Calculated properties

GGA-PBEsol run on O migration in bulk W (remark: the same calculation in r2SCAN missed its lab check) finished: activation energy of diffusion, E_a, with any defect formation energy included = 0.20 eV
DD-r2SCAN run on c-silicon, Al_{Si}–Zn_{Si} complex, total magnetization (μB): 1 for q = 0, 0 for q = -1 (remark: depends on the cell's size; such values missed their lab check) finished: E_em for electron capture at q = 0 (vertical, if radiative) = 0.90 eV, optical ionization energy (vertical) for electron detrapping from charge -1 = 0.97 eV, classical (Franck-Condon) emission energy for radiative hole capture at charge -1 = 0.18 eV, E_opt (vertical), hole photoionization to the valence band from charge 0 = 0.25 eV
harmonic transition-state theory on rev-vdW-DF2 run on reaction CN* → C* + N* on Si-terminated HfSi(210) (axes b < c < a) (remark: this method missed its lab check on barriers; the surface itself rearranges) finished: log10 k_fwd (s⁻¹) at 200 °C = 5.1, log10 k_fwd (s⁻¹) at 300 °C = 6.5, log10 k_fwd (s⁻¹) at 400 °C = 7.5, log10 of the reverse reaction rate per site in s⁻¹ at unit coverages and 300 °C = 4.6
HSE06 ΔSCF on r2SCAN geometries run on baddeleyite-type hafnium oxide, Al_{Hf}–Y_{Hf} complex, charge -2, atom: Al with 6 O at 1.86 to 2.12 Å, part of the defect (remark: such values missed their lab check, which had only other elements) finished: Al 2p XPS chemical shift vs. Al on the Hf site (q = -1) = -0.40 eV
r²SCAN run on amorphous In-Ga-Zn oxide (In:Ga:Zn = 2:3:1), O atom (bonded to 2 Ga and 1 Zn; 2.89 Å from the defect) at an O vacancy (charge 0; the missing O was bonded to 2 In and 2 Ga; nearest metals Ga at 1.7 Å, In at 1.9 Å, Ga at 2.6 Å, In at 2.7 Å and Ga at 3.6 Å) (remark: not checked against measurements; a learned potential made the glass; with the core hole its sign may differ) finished: initial-state contribution to the O 1s binding energy shift from the average over O atoms in the defect-free film = -0.47 eV, defect-induced initial-state shift in the O 1s binding energy of the same atom = -0.08 eV
r2SCAN molecular dynamics run on single layer of MoS2, modified by S→F substitution at 1.4 per nm², recoil ejection of Mo from the surface, single MD trajectory, 17.59 eV outward normal recoil of Mo (5 Mo-S, 1 Mo-F surface bonds, depth 1.58 Å below the top atom), cell area 1.40 nm², 0 K finished: restoring force on the molybdenum atom at t = 95.71 fs = 2.96 eV/Å, restoring force on the molybdenum atom at t = 115.32 fs = 2.14 eV/Å, restoring force on the molybdenum atom at t = 144.74 fs = 1.71 eV/Å, restoring force on the molybdenum atom at t = 180.7 fs = 0.62 eV/Å, restoring force on the molybdenum atom at t = 226.47 fs = 0.43 eV/Å
HSE run on a-Al2O3/a-InGa3Zn2O8 stack, added S atom (bonded to 3 O at 1.50 to 1.60 Å; 0.3 Å into the amorphous InGa3Zn2O8 from the interface) at an O vacancy with added S (charge +6; 0.3 Å into the amorphous InGa3Zn2O8 from the interface) in a stack (remark: one small model of the interface; includes a wider rearrangement of the stack; an unsure alignment; atoms move off their sites; the passivant doesn't stay bonded at the defect) finished: q_IAO(S) in the ground state = 1.70 e
ωB97M-V/C-PCM//B3LYP-D4 run on the aqueous cleavage of the Ge-O bond of Ge(OH)3-OGe(OH)3 (a cluster model of GeO2) by HF2⁻, 6 further explicit waters, etchant at 1 mol/L, associative path (remark: this method missed its lab check; in ωB97M-V/SMD it lies below a neighboring minimum, so is no barrier from that side; the vibrations don't confirm a saddle) finished: Gibbs free energy change from the isolated reactants to transition state 3 (germanium–oxygen bond scission) at 25 °C = 4.7 kJ/mol
optB88-vdW//rev-vdW-DF2 run on the reaction Rh(CH2CHCH2)* + O* → Rh(CH2CHCH)* + OH* on Rh(100) (remark: this method puts whole depositions too far uphill) finished: ΔE_r (each adsorbed species calculated separately) = -0.11 eV
HSE run on monoclinic ZrO2 (space group P21/c), Al on Zr's site next to N on O's site, charge +1, spin 1/2, on the O site with 3 Zr at a mean 2.09 Å, about C1 symmetry, nucleus: Al with 4 O at 1.79 to 2.08 Å and 1 N at 1.93 Å, part of the defect, 1.93 Å from the atom with the most spin (remark: this charge is never the stable one; the isotropic part lacks core polarization) finished: smallest-magnitude principal value of the ²⁷Al hyperfine tensor = -27.1 MHz, ²⁷Al principal hyperfine constant A_ii (middle in magnitude) = -29.0 MHz, ²⁷Al principal hyperfine constant A_ii (largest in magnitude) = -29.6 MHz
HISS run on a regular Si-Si bond with added H near the interface of SiO2 on Si0.5Ge0.5(001) strained to Si, 1.6 Å into the Si0.5Ge0.5 from interface 1 (remark: one site in one model; not checked against measurements) finished: reaction energy ΔE of passivation by atom exchange with H2 molecules, for a Fermi level in the middle of the Si0.5Ge0.5 band gap (ΔE < 0 if exothermic) = 1.27 eV
harmonic transition-state theory on RPBE//rev-vdW-DF2 run on the reaction SiH3N(CH3)2* → SiH2N(CH3)2* + H* on Si-terminated CoSi2(111) precovered with 3.6 CO per nm², 1.12 nm² cell (remark: any barrier to entering the layer is left out; may be too fast, as any rise to the separated fragments isn't counted) finished: log10 of the unblocked reaction probability per gas-surface encounter at 300 °C (no blocking by the layer) = -15.1
GGA-PBEsol run on perovskite CaTiO3 with 2 K at Ca sites and 2 Nb at Ti sites among 8 formula units, single quasirandom supercell relaxed to zero stress, Cc, pseudocubic axes ordered a ≤ b ≤ c (remark: not checked against measurements) finished: unit-cell edge length a = 3.848 angstrom, b-axis length = 3.848 angstrom, unit-cell edge length c = 3.900 angstrom, unit-cell volume per formula unit (V/Z) = 57.76 Å^3
HSE run on V_Si with 4 H atoms added, near the interface of HfO2 on Si(001), in the silicon, 3.1 Å away from interface 1 with HfO2, top (001) face (remark: one site in one model; not checked against measurements) finished: E_bind (positive = bound) referenced to 4 H atoms in vacuum, E_F = E_C of Si = 11.42 eV
r²SCAN run on F at an interstitial site in amorphous In-Zn oxide (In:Zn = 1:5 at. ratio), charge: -1, species: fluoride, F neighbors: Zn 1.96 Å, Zn 2.04 Å, Zn 2.10 Å (remark: a learned potential made the glass) finished: highest harmonic vibrational frequency of the defect atoms (host fixed) = 430 cm-1, AIM charge q(F) of that atom = -0.80 e
DD-RSH-CAM run on alpha-beryllium oxide, point defect C_{i} (remark: a lower state may be missing; this method missed its lab check on levels) finished: FWHM at 300 K of the luminescence from electron capture by a centre of charge +1 = 1.16 eV